Measurements on InS (Pnnm) find a formation enthalpy of -138.1 kJ/mol (298.15 K).
Task: estimate the r²SCAN result for InS (indium monosulfide) (P2/m, monoclinic).
Answer: formation energy from the elements -0.70 eV atom⁻¹